CdPb4Se3Te2 in Cm, #8 was studied in GGA-PBEsol (remark: doubtful: the cell and its end members may not have kept one structure), where its ΔH_mix relative to Pb4CdTe5 (I4/m) and Pb4CdSe5 (I4/m) equals 17.43 meV atom⁻¹.
Pb4CdTe3Se2 in C2/m was studied in DFT-LDA (remark: doubtful: the cell and its end members may not have kept one structure), where its ΔH_mix relative to Pb4CdTe5 (I4/m) and Pb4CdSe5 (I4/m) equals 18.43 meV atom⁻¹.